We ran harmonic transition-state theory on RPBE//rev-vdW-DF2 on the reaction CHCO* → CH* + CO* on Ru(10-15) and found that its log10 of the forward rate constant in s⁻¹ at 200 °C is 11.2, its log10 of the forward rate constant in s⁻¹ at 300 °C is 11.6, its log10 of the forward rate constant in s⁻¹ at 400 °C is 12.0 and its log10 of the site-normalized backward rate constant in s⁻¹ at unit coverages, 300 °C is 5.2.

We ran harmonic transition-state theory on RPBE//rev-vdW-DF2 on the surface reaction Mo(CH3)Br3_ads → MoBr3_ads + CH3_ads over Mo(110) (remark: the path may rise further; only an estimate, as no saddle converged; a reactant or product has no intact minimum; further bonds break past the saddle) and found that its log10 of the forward rate constant in s⁻¹ at 200 °C is 11.3, its log10 of the forward rate constant in s⁻¹ at 300 °C is 11.5 and its log10 of the forward rate constant in s⁻¹ at 400 °C is 11.7.